r²SCAN+rVV10 with HSE06 band edges gives an interstitial Fe atom (Feᵢ) in ordered Mg₀.₅Zn₀.₅Se (P4̄m2) (ordered phase of the alloy) (remark: a lower state may be missing; such peaks were too low in GaN) a photoluminescence peak energy for radiative recombination of a conduction-band electron with the defect in charge state +2 of 1.36 eV.
r²SCAN+rVV10 with HSE06 band edges predicts that a Ru substitutional on Ge (Ru_Ge) in ordered GeSe₀.₂₅S₀.₇₅ (P1̄) (ordered alloy, Wyckoff position 2i, coordinated by 3 S at an average distance of 2.44 Å) (remark: a charge may not be stable; such peaks were too low in GaN) has a free-to-bound emission peak (radiative hole capture, initial q = -1) of 0.61 eV.
r²SCAN with HSE06 band edges predicts that Cr on Y's site in rhombohedral YOF (R-3m) (remark: such peaks were too low in GaN; this method missed its lab check on levels) has a photoluminescence peak energy for radiative recombination of a conduction-band electron with the defect in charge state +1 of 1.83 eV.
r²SCAN with HSE06 band edges gives a Rh substitutional on B (Rh_B) in c-boron nitride (remark: such peaks were too low in GaN) a photoluminescence peak energy for radiative recombination of a conduction-band electron with the defect in charge state +1 of 2.74 eV.
r²SCAN with HSE06 band edges gives an As substitutional on Zn (As_Zn) in ordered Mg₀.₁₂₅Zn₀.₈₇₅Se (F4̄3m) (atomically ordered alloy, substitution at the 4b Wyckoff site, 4 neighbouring Se atoms, average site–Se distance 2.47 Å) (remark: such peaks were too low in GaN) a free-to-bound emission peak (radiative hole capture, initial q = 0) of 0.98 eV.
r²SCAN with HSE06 band edges predicts that interstitial Ag in ferroelectric LiNbO3 (R3c) (remark: a lower state may be missing; a charge may not be stable; the guest may have taken a host atom's site; such peaks were too low in GaN) has a photoluminescence peak energy for radiative recombination of a conduction-band electron with the defect in charge state +2 of 2.02 eV.
r²SCAN with HSE06 band edges + a polaron self-interaction correction predicts that K on Zr's site in HfZrO4 (Cmmm) (remark: such peaks were too low in GaN) has a photoluminescence peak energy for radiative recombination of a conduction-band electron with the defect in charge state -2 of 2.75 eV.
r²SCAN+rVV10 with HSE06 band edges predicts that an Er substitutional on Mo (Er_Mo) in 2H-molybdenum diselenide (remark: the carriers may be the host's own; such peaks were too low in GaN; this method missed its lab check on levels) has a photoluminescence peak energy for radiative recombination of a conduction-band electron with the defect in charge state 0 of 1.03 eV.
r²SCAN with HSE06 band edges predicts that an Au substitutional on Mg (Au_Mg) in magnesium aluminate spinel (Fd3̄m) (remark: such peaks were too low in GaN; this method missed its lab check on levels) has a photoluminescence peak energy for radiative recombination of a conduction-band electron with the defect in charge state 0 of 2.73 eV.
r²SCAN with HSE06 band edges gives a vanadium substitutional on Ga in luzonite Ga₀.₇₅Al₀.₂₅As (ordered phase of the alloy) (remark: such peaks were too low in GaN; this method missed its lab check on levels) a free-to-bound emission peak (radiative hole capture, initial q = -1) of 1.31 eV.
r²SCAN with HSE06 band edges predicts that interstitial Au in α-TeO2 (P41212) (remark: a lower state may be missing; the carriers may be the host's own; such peaks were too low in GaN) has a photoluminescence peak energy for radiative recombination of a conduction-band electron with the defect in charge state 0 of 1.31 eV.
r²SCAN+rVV10 with HSE06 band edges gives an interstitial B atom (Bᵢ) in orthorhombic antimony trisulfide (remark: a lower state may be missing; such peaks were too low in GaN) a free-to-bound emission peak (radiative hole capture, initial q = +2) of 0.79 eV.